Simulation summary

| compound | system | method | remark | result |
|---|---|---|---|---|
| bare W(100) | one impact of a neutral 15 eV He atom, incident along the normal, on a line that passes 1.21 Å from W at the top and 1.58 Å from W at the top, slab at 0 K, at the moment of the greatest force on the projectile | r2SCAN molecular dynamics | one trajectory, not a mean | force F exerted on the projectile 28.5 eV/Å; nearest-neighbour projectile–W separation d$_{NN}$ 1.24 Å; vertical distance of the projectile below the host's top atom (negative above it) 0.85 Å; projectile kinetic energy 0.96 eV |
| bare Mo(110) | one impact of a neutral 35 eV Ar atom, incident along the normal, on a line that passes 0.87 Å from Mo at the top and 0.84 Å from Mo 2.1 Å below the top, slab at 0 K, at the moment of the greatest force on the projectile | r2SCAN molecular dynamics | one trajectory, not a mean | force F exerted on the projectile 62.8 eV/Å; nearest-neighbour projectile–Mo separation d$_{NN}$ 1.52 Å; vertical distance of the projectile below the host's top atom (negative above it) -1.06 Å; projectile kinetic energy 11.44 eV |
| bare Si(100), with buckled dimers (p(2×2)) | one impact of a neutral 12 eV H atom, incident along the normal, aimed at a point 0.1 Å from the middle of the widest gap between the top atoms, on a line that passes 2.00 Å from Si 1.4 Å below the top and 0.10 Å from Si 2.7 Å below the top, slab at 0 K, at the moment of the greatest force on the projectile | r2SCAN molecular dynamics | one trajectory, not a mean | force F exerted on the projectile 56.5 eV/Å; nearest-neighbour projectile–Si separation d$_{NN}$ 0.83 Å; vertical distance of the projectile below the host's top atom (negative above it) 1.86 Å; projectile kinetic energy 0.28 eV |